{"formula": "monoclinic zirconium dioxide", "sg": "P2₁/c, No. 14", "case": "Y dopant on a Zr site, charge 0, spin 1/2, about C1 symmetry, nucleus: O with 3 Zr at 2.06 to 2.18 Å, 2.68 Å from the atom with the most spin", "xc": "r²SCAN on HSE06 geometries", "remark": "a lower, rearranged state exists; the sign means little, as η is near 1", "quadrupole coupling eQVzz/h of ¹⁷O [MHz]": 1.11}
{"formula": "monoclinic hafnia", "case": "Pd dopant on a Hf site, charge -1, spin 1/2, about C1 symmetry, nucleus: O with 1 Pd at 1.97 Å and 2 Hf at 2.02 to 2.11 Å, 1.97 Å from the atom with the most spin", "xc": "r²SCAN on HSE06 geometries", "quadrupole coupling eQVzz/h of ¹⁷O [MHz]": -5.94, "net spin on the atom (in its Voronoi cell) [electrons]": 0.019}